Computed values

When ZnTe (F-43m) is calculated with r2SCAN+D4, the B_0 is 51 GPa. Experimentally, it has a bulk modulus of 50 GPa.
When Li2PdAl (F-43m) (with the lattice vectors of Li2AgAl) is calculated with PET-MAD-S 1.6 (machine-learned potential), the B_0 is 45 GPa.
When KLaSn2O6 (P4/mmm) is calculated with MACE-MPA-0+D3(BJ) (machine-learned potential), the B_0 is 158 GPa.
We ran EAM (force field) on Fe4PtNi3 (Cmmm) and found that its B_0 is 157 GPa.
When TiSiC2 (R3m) is calculated with PET-OMat-S (machine-learned potential), the B_0 is 172 GPa.
When ordered Mg0.375Cd0.125Hg0.5O (Pm) is calculated with MACE-MPA-0 (machine-learned potential), the B_0 is 65 GPa.
When Ni4GeSi3 (Pm) is calculated with MACE-MPA-0 (machine-learned potential), the B_0 is 157 GPa.
When BaSrZrSnO6 (P4/nmm) is calculated with rigid-ion Morse (force field), the B_0 is 166 GPa.